Simulation summary

HfNb2Zr3Zn6 (Cmm2, No. 35)
functional: DFT-PBE
crystallographic density D_x: 7.987 g/cm³
average nearest-neighbor distance: 2.782 Å
unit-cell parameter a: 4.225 Å
cell length b: 12.60 Å
lattice parameter c: 8.045 Å
average distance between Hf and its 12 nearest neighbours: 3.020 Å

Li6Cl4IBr (Cmmm)
functional: GW (G0W0@PBE)
calculated band gap E_g: 7.38 eV